First-principles data

crystal; case; method; remark; result
wurtzite AlN; complex formed by a calcium-on-aluminum substitution and a gallium-on-aluminum substitution, charge 0, spin 1/2, about C1 symmetry, nucleus: Al with 4 N at 1.86 to 1.90 Å, 1.9 Å from the atom with the most spin; HSE06 hybrid DFT; -; "²⁷Al quadrupolar coupling constant 6.26 MHz; EFG asymmetry parameter η 0.67; N↑ − N↓ in the atom's Voronoi cell -0.004 electrons; PAW-sphere s spin population of the atom -0.003 electrons; integrated p spin density inside the atomic PAW sphere -0.006 electrons; d-projected spin magnetization within the atom's PAW sphere 0.003 electrons"
alpha-Al2O3; complex formed by an yttrium-on-aluminum substitution and a zinc-on-aluminum substitution, charge +2, spin 3/2, about C1 symmetry, nucleus: Al with 6 O at 1.83 to 2.00 Å, 1.91 Å from the atom with the most spin; DD-PBE0 on HSE06 geometries; the ground state is unsure; "²⁷Al quadrupolar coupling constant -3.33 MHz; N↑ − N↓ in the atom's Voronoi cell -0.009 electrons"